bare Si(100)-p(2×2) surface with asymmetric dimers, recoil ejection of Si from the surface, kick along the outward normal to the Si atom, which has 3 Si-Si bonds to the surface and is outermost, 1.18 nm² cell at 0 K | r²SCAN | mean length of its Si-Si bonds to the surface (before the kick) 2.37 Å